Computed values

When SrSc2Hf2N5 [C2/m] is calculated with DFT (r2SCAN), the net spin moment is 0.00 μB per atom.
When KHf2ZrC2O2 [R-3m] is calculated with DFT (r2SCAN), the bulk modulus B0 is 159 GPa.
We ran hybrid DFT (HSE06) on Hg3In2As4Se12 [P-42c] and found that its calculated energy band gap is 2.27 eV.
When HoNi2B2 [C2/c] is calculated with DFT (r2SCAN), the G-modulus is 74 GPa and the Young's modulus is 195 GPa.